When substitutionally Si-doped MgZnO₂ (Pmc21, 6.25% of Zn sites, 1.3×10²¹ cm⁻³) (ordered alloy, periodically repeated neutral dopants, lattice constants fixed at the undoped r2SCAN values, no SOC) is calculated with TASK on r2SCAN geometries (remark: not checked against measurements), the EF − EC (undoped host with the same number of electrons in jellium) is 1.512 eV.